- cubic Rb$_{2}$SeCl$_{6}$ [Fm-3m]: HSEsol calculated minimum direct energy gap 3.575 eV
- rhombohedral Pt$_{3}$Mo [R-3m]: GGA-PBEsol (remark: without LO-TO splitting) highest phonon wavenumber at q = 0 (without LO–TO splitting) 238 1/cm